unpassivated, adsorbate-free Ge(001) surface, 2×1, reaction SiH2Cl2(g) → SiHCl2* + H* (dissociative adsorption) at the two atoms of one dimer (bare Ge and bare Ge), 2.56 nm² supercell / r2SCAN+rVV10 / length of the newly formed Si-Ge bond in the product 2.36 angstrom / length of the newly formed H-Ge bond in the product 1.54 angstrom
clean Si(001)-2×1, reaction SiH3Cl(g) → SiH2Cl* + H* (dissociative adsorption; SiH2Cl goes to the Ge atom and H to the Si atom) at neighbouring atoms of two dimers in one row (bare Si and bare Ge), 2.36 nm² cell / r2SCAN+rVV10 (remark: a state with two lone dangling bonds may have a lower, spin-polarized form) / length of the newly formed Si-Ge bond in the product 2.37 angstrom / length of the newly formed H-Si bond in the product 1.49 angstrom